DFT results

Within transition-state theory on rev-vdW-DF2//r²SCAN+rVV10, the reaction Hf(NEtMe)4 → Hf(NEtMe)3* + NEtMe* (Hf(NEtMe)4 = tetrakis(ethylmethylamido)hafnium) on bare Mo(110) slab (lateral cell area 1.12 nm², under 10 Pa of gas) (remark: this method missed its lab check on sticking probabilities; an unconfirmed saddle; crowded by its periodic images; with estimated vibrations) is found to have a lg(k/s⁻¹) for the reaction starting from the adsorbed state, 250 °C of 8.5.
An interstitial P atom in bixbyite In2O3 (space group Ia-3) was studied in HSE06 (remark: a lower state may be missing; may be too deep; a charge may not be stable; the host's gap may be too narrow; a less sure level; this method missed its lab check), where its (4+/3+) thermodynamic transition level above the valence band edge equals 2.18 eV and its (4+/3+) thermodynamic transition level below the conduction band edge equals 0.42 eV.
Within transition-state theory on rev-vdW-DF2//r²SCAN+rVV10, the reaction MoCl5 → MoCl4* + Cl* at a full inhibitor layer of hexanethiol (bound by HexSH → C6H13S* + ½ H2; 6.1 per nm²) on bare W(110) slab (lateral cell area 1.48 nm², under 10 Pa of gas) (remark: not checked against measurements; each molecule is taken to wait as the bound ion; from a constrained structure, not a true saddle; the adsorbed precursor is ionized, so this holds only at about one per cell; the final products' energy is unknown; the inhibitors move aside, over an unknown barrier; the top may be a constrained point on the way into the layer; with estimated vibrations) is found to have a log10 of the site-normalized net reaction rate in s⁻¹ at 250 °C, with competing channels neglected of -30.5, a log10 of the site-normalized net reaction rate in s⁻¹ at 400 °C, with competing channels neglected of -23.9 and a log10 of the site-normalized net reaction rate in s⁻¹ at 550 °C, with competing channels neglected of -19.7.
oxygen vacancy in 3:1:1 amorphous In-Ga-Zn oxide (In:Ga:Zn cation ratio) was studied in HISS (remark: a learned potential made the glass; not checked against measurements), where its sample-to-sample σ of the long-range E_m referenced to the deepest site, q = +2 equals 0.34 eV.
GaMe3 adsorbed on bare rutile SnO2(110) (coverage 0.78 per nm², reacted: split into GaC2H6 (on O) and CH3 (on O), 1 Ga-C bond opened) was studied in rev-vdW-DF2//r²SCAN+rVV10 (remark: not checked against measurements; electrons probably enter the slab's conduction band, so it's sensitive to the cell and method; depends on the slab's thickness; other products may be lower), where its reactive adsorption energy E_ads vs. gas-phase adsorbate (more negative = stronger binding) equals -3.42 eV.
Within rev-vdW-DF2, the reaction CHCOH* → CCOH* + H* on Ru(0001) is found to have a breaking C-H bond distance at the TS of 1.62 angstrom, a magnitude of the imaginary frequency at the transition state in the rigid-slab approximation of 922 cm-1, a net Bader charge of the adsorbate at the transition state of -0.66 e and a ZPVE correction to the forward barrier height of -0.14 eV.
Within PBE0-D3(BJ)/SMD//B3LYP-D4, the solution-phase oxidation by HO2⁻ of the Ge–Si linkage in Ge(SiH3)(OH)2–SiH3 (a cluster mimicking SiGe, with water as solvent) (additional explicit waters: none, etchant: 1 mol/L, oxidation mechanism: stepwise) (remark: this method missed its lab check; with so few waters the separated reactants lie too high, so the etchant seems too reactive) is found to have a Gibbs free energy of association of the separated reactants into the reactant complex at 25 °C of -10.6 kJ/mol, a Gibbs free energy of the first transition state (Si-O bond formation) relative to the separated reactants at 25 °C of 0.9 kJ/mol, a G_rel of the first intermediate (uncleaved bond) at 25 °C, referenced to the free reactants of -38.2 kJ/mol, a ΔG(INT2) vs. separated reactants (bond broken, site left vacant, 25 °C) of -34.2 kJ/mol, a Gibbs energy of the third transition state relative to the separated reactants (Ge-O forms and O-O breaks, 25 °C) of -4.4 kJ/mol and a product-complex free energy at 25 °C, referenced to the free reactants of -460.4 kJ/mol.
Within transition-state theory on optB88-vdW//r²SCAN+rVV10, (diisopropylamino)silane adsorbed on a full inhibitor layer of aniline (bound by aniline → C6H6N* + ½ H2; 5.4 per nm²), less one molecule per cell, on bare Cu(111) slab (A = 1.48 nm² per cell) (remark: not checked against measurements; with estimated vibrations) is found to have a base-10 logarithm of the rate constant for desorption of the intact molecule in s⁻¹ at 150 °C of 12.2.
gaseous MoCp (name: (cyclopentadienyl)molybdenum) was studied in CCSD(T)//ωB97X-D3(BJ) (remark: not checked against measurements), where its EA (vertical) equals 0.98 eV, its adiabatic electron affinity (AEA) equals 1.12 eV and its vertical detachment energy (VDE) of the anion equals 1.22 eV.
Within rev-vdW-DF2, the surface reaction Al(N(CH3)2)2(ads) + IrCl(CO)3(ads) → Al(N(CH3)2)2Cl(ads) + Ir(CO)3(ads) on Al/Ir-terminated IrAl(110) (remark: this method puts whole depositions too far uphill) is found to have an energy of reaction with all species adsorbed separately of -0.82 eV.
Within DD-PBE0, interstitial O in amorphous In-Zn oxide (In:Zn = 5:1) (at a site where it rests at charge 0 as a peroxide ion, with O bonded to In at 2.13 Å, In at 2.21 Å, and O bonded to In at 2.14 Å, In at 2.33 Å, In at 2.63 Å, Fermi level at the conduction band minimum, against ½O2) (remark: a learned potential made the glass; not checked against measurements, and a related check on crystals missed; a single hole may be bound too weakly; one site in one model) is found to have a formation energy of the defect in the -1 charge state of 0.78 eV.
Within DD-PBE0 on HSE06 geometries, a vacant C site complexed with a Mg-for-Si substitution in 4H-SiC (4H crystal, complex on hexagonal (h) silicon and cubic (k) carbon sites, Q = +1, electron spin 1/2, roughly C1 geometry) is found to have a total carbon spin population of 0.89 electrons, a total magnesium spin population of 0.05 electrons and a total silicon spin population of 0.06 electrons.
the Ca-Ga compound CaGa (space group Cmcm) (geometry optimized at the r²SCAN level, axis convention a < c < b) was studied in r²SCAN + Boltzmann transport with a constant relaxation time (remark: this method missed its lab check on Hall coefficients for a constant mean free path; the lattice has imaginary phonons at 295 K in one or more functionals; so anisotropic that a polycrystal's value can lie far from the mean), where its ordinary Hall coefficient R_0 at 295 K in a weak field parallel to a (negative for electron-like carriers) equals 7.61 ×10⁻¹⁰ m³/C, its ordinary R_H (B ∥ b, B → 0, 295 K) equals -1.73 ×10⁻¹⁰ m³/C, its low-field ordinary Hall coeff. (295 K, B ∥ c, n-type negative) equals 0.032 ×10⁻¹⁰ m³/C and its direction-averaged ordinary low-field Hall coefficient R_H at 295 K (negative for electrons) equals 1.97 ×10⁻¹⁰ m³/C.
the gas-phase electron-impact dissociative ionization VCl2 + e⁻ → Cl⁺ + VCl + 2e⁻ was studied in CCSD(T)//ωB97X-D3(BJ) (remark: not checked against measurements), where its 0 K thermochemical limit for the reaction equals 17.89 eV.
Within r²SCAN, a Ga atom (bonded to 4 O; 3.53 Å from the defect) at interstitial H (charge -1; as a hydroxyl; nearest metals Zn at 2.2 Å, Zn at 2.7 Å, In at 2.7 Å, Zn at 2.7 Å and Zn at 2.8 Å) in amorphous In-Ga-Zn-O (In:Ga:Zn = 1:1:4) (remark: such values missed their lab check; a learned potential made the glass; it may ionize in a larger cell; metals trap two of the electrons, and in HSE06 such forms are almost never as stable as charge +1) is found to have a nuclear quadrupole coupling constant C_Q of ⁷¹Ga of 15.0 MHz and an electric field gradient asymmetry parameter of 0.80.
A N-for-O substitution complexed with a C-for-O substitution in monoclinic ZrO2 (space group P21/c) (charge +1, on the O site with 3 Zr at 2.05 to 2.16 Å, atom: C with 1 N at 1.28 Å and 4 Zr at 2.34 to 2.84 Å, part of the defect) was studied in r²SCAN, where its C Bader charge q (ground state) equals -0.09 e.
A surface Ti atom (bonded to 3 O, and to O of the adsorbate; 0.6 Å above the adsorbate-free surface's top heavy atom) beside reacted O3 (split into O (on Ti) and O2 (on Ti)) on (111) face of TiN with a full O adlayer, one-third H-capped, occupying the positions of the missing next N layer (θ = 1.08 nm⁻²) was studied in r²SCAN ΔSCF on r²SCAN+rVV10 geometries (remark: its lab check passed, but had no case like this; an idealized termination; its calibration, in a metal, may not carry over; other products may be lower), where its titanium 2p3/2 electron binding energy below the Fermi level after calibration against a single experimental peak equals 456.15 eV.
Within HSE06, an interstitial N atom in tetragonal TiBaO3 (space group P4mm) (remark: the perfect host is probably unstable at 0 K; a lower state may be missing; a further charge may be stable; this method missed its lab check) is found to have a most positive thermodynamically stable charge state of 3 e and a minimum stable charge state of -1 e.
Within r²SCAN, an interstitial H atom complexed with an interstitial H atom in 2H-WSe2 (space group P63/mmc) (2H polytype, at the measured lattice, charge 0, atom: Se with 3 W at 2.50 to 2.52 Å, 2.2 Å from the defect) is found to have a Se Bader charge q (ground state) of -0.54 e and a change in Se Bader charge relative to the perfect crystal of 0.00 e.
Within r²SCAN, Y-substituted polar orthorhombic Hf0.5Zr0.5O2 with Y on 12.5% of cation sites and 3.12% of the O sites vacant to compensate it (ε_biax = 0%, (111) film, one Hf14Zr14Y4O62 SQS, monodomain, axes: 1 long, 3 along P (P = 0 in fluorite)) (remark: not checked against measurements) is found to have a stiffness coefficient C11 of 322 GPa, a stiffness coefficient C22 of 379 GPa, a stiffness coefficient C33 of 383 GPa, a stiffness coefficient C23 of 129 GPa, a stiffness coefficient C13 of 106 GPa and a stiffness coefficient C12 of 135 GPa.
Within r²SCAN+rVV10, the reaction Zn (adatom) + Al (top layer) → Zn (top layer) + Al (adatom) (an adatom's exchange into the top layer) on clean AlN(11-20) surface (A = 1.07 nm² per surface cell) (remark: not checked against measurements) is found to have a reaction energy ΔE of 2.49 eV and a ΔE_rxn, product at the best site found of 1.93 eV.
Within r²SCAN, the coincidence interface of Al(111) with Ti-terminated TiN(111) (13:12 supercell match, relative rotation 16.1°, with the strain (-1.7% and -1.7%) applied to TiN) (remark: an idealized interface) is found to have a shortest Al-N distance across the interface of 3.73 angstrom and a shortest Al-Ti distance across the interface of 2.75 angstrom.
Within a mean-field microkinetic model on RPBE//rev-vdW-DF2 (worse than guessing on published processes), thermal ALD of RuAl on Al-terminated RuAl(100) from RuCp2, then AlH(CH3)2 (doses: 10 Pa for 2 s then 100 Pa for 10 s, with 5 s purges) (remark: this model missed its lab check; the model has no sink for the precursor's carbon, so any that stays limits growth; no growth of RuAl; that may be false, as this functional puts deposition too far uphill) is found to have a net Al gain per ALD cycle at a substrate temperature of 100 °C of 0.00 atoms/nm² and a net Ru gain per ALD cycle at a substrate temperature of 100 °C of 0.00 atoms/nm².
H2F3⁻-induced Si–Si cleavage of Si(SiH3)2(OH)-SiH3 in water (cluster model for Si) (3 added explicit waters, c(etchant) = 1 mol/L, along the associative path) was studied in B3LYP-D4/C-PCM (remark: this method missed its lab check), where its free energy rise between the two structures that determine the ωB97M-V barrier (25 °C) equals 101.8 kJ/mol.